DFT results

TASK predicts that Sb4Se3 [Pnma] has a computed band gap of 1.8 eV. PET-OMAD-S (machine-learned potential) predicts that ordered Sn0.1Si0.9 [Imm2] has an elastic Debye temperature of 460.9 K. TASK predicts that wurtzite CdSe [P63mc] has a computed smallest direct gap of 2.018 eV. Experimentally, CdSe (P63mc) has a band gap of 1.73 eV (bulk). HSE gives SrAg2GaSi [I4mm] an energy of formation of -0.3 eV per atom. DFT-LDA predicts that CsLi2SeCl [I4mm] has a mean electron mass of 0.50 electron masses. r²SCAN predicts that SrLa2S2F4 [I4/mmm] has an energy of formation of -3.7 eV per atom. PET-OMat-S (machine-learned potential) predicts that β1-Cu3Al (+0.75% [111] uniaxial strain) (remark: without LO-TO splitting) has a top optical phonon of 286 cm⁻¹. r²SCAN gives CuCdGaS3 [Cm] (under biaxial strain of -1.5% in the (001) plane) a longest distance from Ga to its first shell of neighbours of 2.347 Å and a strain normal to the (001) plane of 1.662 %.